Calculated properties

| formula | space group | case | method | result |
|---|---|---|---|---|
| Cd$_2$SiAs$_4$ | Pnma, #62 | point defect $\mathrm{P_{As}}$, 8d site (0.04, -0.01, 0.67), growth conditions most favorable to the defect | r²SCAN with HSE06 band edges | defect formation energy of the 0 charge state for E$_F$ at the valence band edge 0.16 eV |
| BGO (bismuth germanate) | - | point defect $\mathrm{Ge_{i}}$, growth conditions giving the lowest defect formation energy | r²SCAN with HSE06 band edges | defect formation energy of the -2 charge state for E$_F$ at the valence band edge 10.90 eV; defect formation energy of the -3 charge state for E$_F$ at the valence band edge 14.92 eV; defect formation energy of the -4 charge state for E$_F$ at the valence band edge 19.19 eV |